formula & symmetry & functional & shear modulus of elasticity [GPa] & modulus of elasticity [GPa] & ν & theoretical density [g/cm^3] & hydrostatic bulk modulus [GPa] & A^U \\
\hline
InTiSc2N & No. 123 & DFT (r2SCAN) & 84.9 & 207 & 0.22 & 5.30 & 121 & 0.04 \\
In2Au2Sr & No. 139 & DFT (r2SCAN) & 19.6 & 53.6 & 0.37 & 9.50 & 66.7 & 0.30 \\
C24H28B2N16O2Sr & No. 2 & r2SCAN+rVV10 & 5.4 & 14.2 & 0.32 & 1.49 & 11.7 & 3.3 \\
GaFe15Ge4 & No. 123 & DFT (r2SCAN) & 71.8 & 188 & 0.31 & 8.13 & 164 & 1.8 \\